Simulation summary

rev-vdW-DF2//r²SCAN+rVV10 gives SiH3(NMe2) adsorbed on bare rutile TiO2(110) (coverage 0.87 per nm², reacted: its Si on 2 O, rearranged, and in the adsorbate 1 Si-H bond opened and 1 N-H bond formed) (remark: not checked against measurements; electrons probably enter the slab's conduction band, so it's sensitive to the cell and method; depends on the slab's thickness; other products may be lower) an adsorption energy of the reacted state relative to the gas-phase molecule (negative if exothermic) of -2.07 eV.

r²SCAN+rVV10 predicts that HCl adsorbed on AlN(0001), F-terminated at θ = 3/4 with respect to top Al (coverage 1.00 per nm², reacted: split into Cl (on Al) and H (on F), 1 Cl-H bond opened) (remark: not checked against measurements; the slab has an unscreened polarization field; other products may be lower) has an adsorption energy of the reacted state relative to the gas-phase molecule (negative if exothermic) of -1.34 eV.

RPBE gives Br$_{2}$ adsorbed on the clean NiAl(110) surface (coverage 1.08 per nm², reacted: split into 2 × Br (on Al and Ni), 1 Br-Br bond opened) (remark: the same calculation in r2SCAN+rVV10 missed its lab check) an adsorption energy of the reacted state relative to the gas-phase molecule (negative if exothermic) of -2.75 eV.

rev-vdW-DF2 gives Sn(OtBu)4 adsorbed on bare Cu(111) (coverage 0.67 per nm², reacted: split into SnC12H27O3 (on Cu) and C4H9O (on Cu), 1 Sn-O bond opened) (remark: the same calculation in r2SCAN+rVV10 missed its lab check; other products may be lower) an adsorption energy of the reacted state relative to the gas-phase molecule (negative if exothermic) of -2.78 eV.

rev-vdW-DF2//r²SCAN+rVV10 predicts that N$_{2}$O adsorbed on H-terminated 4H-SiC(0001), with one H on each top Si atom (coverage 1.02 per nm², reacted: split into N2 (unbound) and OH (with H from the surface, on Si), 1 N-O bond opened) (remark: not checked against measurements; other products may be lower) has an adsorption energy of the reacted state relative to the gas-phase molecule (negative if exothermic) of -3.71 eV.

HSE06-D3//r²SCAN+rVV10 gives ZnEt2 adsorbed on Si0.5Ge0.5(100), with OH on each dimer's Si and H on its Ge, on alternate sides of the row (coverage 0.82 per nm², reacted: split into ZnC2H5 (on Ge and O) and C2H5 (on Si), 1 Zn-C bond opened) (remark: not checked against measurements; one random arrangement of the alloy; other products may be lower) an adsorption energy of the reacted state relative to the gas-phase molecule (negative if exothermic) of -1.46 eV.

RPBE-D3//r²SCAN+rVV10 predicts that bis(N,N'-diisopropylacetamidinato)magnesium adsorbed on α-cristobalite SiO2(101) with 4.9 single silanols per nm² (coverage 0.61 per nm², reacted: MgC16H36N4 (with H2 from the surface, on O), 2 Mg-N bonds opened) (remark: the same calculation in r2SCAN+rVV10 missed its lab check; other products may be lower) has an adsorption energy of the reacted state relative to the gas-phase molecule (negative if exothermic) of -3.49 eV.

r²SCAN+rVV10 gives SiH2Cl2 adsorbed on bare Pt(111) (coverage 0.94 per nm², reacted: split into SiCl2 (on Pt) and 2 × H (on Pt), 2 Si-H bonds opened) (remark: this method missed its lab check) an adsorption energy of the reacted state relative to the gas-phase molecule (negative if exothermic) of -3.38 eV.